{"formula": "orthorhombic CaPdSi2", "sg": "Cmcm", "xc": "DFT (r2SCAN)", "unscreened plasma frequency [eV]": 5.09, "root-mean-square Fermi velocity [×10⁵ m/s]": 7.60, "ρ_0 × λ [×10⁻¹⁶ Ω m²]": 14.8, "minimum unscreened plasma frequency [eV]": 3.84, "largest principal plasma frequency [eV]": 5.86, "product of bulk resistivity and mean free path (ρ_0λ) along the optimal axis [×10⁻¹⁶ Ω m²]": 10.9}
{"formula": "orthorhombic YZnInSe3", "sg": "Cmcm", "xc": "r2SCAN+rVV10 shifted to the HSE06 gap", "calculated blueshift of the absorption onset from the bandgap [eV]": 0.20, "lowest photon energy with direct absorption coefficient α_dir ≥ 10 μm⁻¹ [eV]": 3.10, "α_dir(589 nm) [per μm]": 0.00, "ideal solar cell efficiency η (thickness L = 0.5 μm, direct absorption) [%]": 13.6}
{"formula": "cubic Si(CN2)2", "sg": "Pn-3m", "xc": "DFT (r2SCAN)", "mean Bader charge on silicon atoms [e]": 3.32, "mean Bader charge on carbon atoms [e]": 2.03, "mean Bader charge on nitrogen atoms [e]": -1.84}
{"formula": "monoclinic CuMoO4", "sg": "P21/c", "xc": "DFT (r2SCAN)", "electron DOS effective mass [mₑ]": 9.2, "effective density of states in the conduction band at room temperature [per cm³]": 7e+20, "separation between the lowest conduction band and the next one of the same spin [eV]": 0.00, "hole effective mass m_h* [mₑ]": 13, "valence-band density-of-states effective mass [mₑ]": 12, "VB effective density of states at room temperature [per cm³]": 1.1e+21}
{"formula": "rhombohedral LaAcN2", "sg": "R-3m", "xc": "DFT (r2SCAN)", "density of states at the Fermi level with spin-orbit coupling [per eV per atom]": 0.02}
{"formula": "orthorhombic Mg14ZrMn", "sg": "Amm2", "xc": "DFT (r2SCAN)", "formation energy per atom [eV per atom]": 0.0}
{"formula": "orthorhombic SrMgRh", "sg": "Pnma", "xc": "DFT (r2SCAN)", "Bader volume averaged over Sr sites [Å3]": 19.8, "Bader volume averaged over Mg sites [Å3]": 8.9, "Bader volume averaged over Rh sites [Å3]": 41.3}
{"formula": "Cr2CoPt9", "sg": "P4/mmm", "xc": "DFT (r2SCAN)", "mean Bader charge on chromium atoms [e]": 1.19, "mean Bader charge on cobalt atoms [e]": 0.78, "mean Bader charge on platinum atoms [e]": -0.35}
{"formula": "orthorhombic Ba2CuGe2Si", "sg": "Fmmm", "xc": "DFT (r2SCAN)", "imaginary part of the interband dielectric function at 0.5 eV": 17, "imaginary part of the interband dielectric function at 0.75 eV": 24, "imaginary part of the interband dielectric function at 1 eV": 15, "imaginary part of the interband dielectric function at 1.25 eV": 12, "imaginary part of the interband dielectric function at 1.5 eV": 16, "imaginary part of the interband dielectric function at 2 eV": 14}
{"formula": "tetragonal ordered Rb0.5Na0.5F", "sg": "P4/nmm", "xc": "DFT (r2SCAN)", "electron band mass [mₑ]": 0.52}
{"formula": "tetragonal Sc2MnAuC", "sg": "P4/mmm", "xc": "DFT (r2SCAN)", "Mn spin moment magnitude (with SOC) [μ_B]": 2.98}
{"formula": "tetragonal TaMn2Al5", "sg": "I4/mmm", "xc": "DFT (r2SCAN)", "remark": "metallic, and in good metals electrons carry most of the heat", "bulk modulus divided by modulus of rigidity": 1.15, "longitudinal sound velocity [km s⁻¹]": 6.27, "shear-wave speed c_s [km s⁻¹]": 3.98, "Debye sound velocity v_D [km s⁻¹]": 4.38, "Debye temperature T_D [K]": 534, "theoretical minimum κ_L [W/mK]": 1.3}